Simulation summary

formula, space group, system, theory, "resistivity–mean free path product for transport along a, constant-λ approximation [×10⁻¹⁶ Ω m²]", ρ₀λ product along b (constant mean free path approximation) [×10⁻¹⁶ Ω m²], "product of bulk resistivity and electron mean free path for current along c, with constant mean free path [×10⁻¹⁶ Ω m²]", "resistivity × mean free path (constant MFP, based on direction-averaged conductivity) [×10⁻¹⁶ Ω m²]"
Rb3Au7, Cmmm, "r2SCAN structure, axes a < c < b", PBEsol, 61.8, 49.6, 18.6, 33.3